Simulation summary

Formula, System, Method, SiHF displacement along the outward normal at t = 11.8 fs [Å], SiHF displacement along the outward normal at t = 22.3 fs [Å], SiHF displacement along the outward normal at t = 37.3 fs [Å], SiHF displacement along the outward normal at t = 61.3 fs [Å], SiHF displacement along the outward normal at t = 106.3 fs [Å], SiHF displacement along the outward normal at t = 157.3 fs [Å]
dimerized Si(100) (2×1) precovered with one H per dimer atom and loaded with an additional 0.8 HF per nm², "recoil ejection of SiHF from the surface, 6.135 eV of recoil energy imparted along the outward normal to the entire SiHF moiety, attached via 2 Si–Si bonds with its Si lying 1.34 Å beneath the topmost atom, 1.18 nm² simulation cell, 0 K, single run", r2SCAN molecular dynamics, 0.570, 1.01, 1.50, 2.00, 2.50, 3.01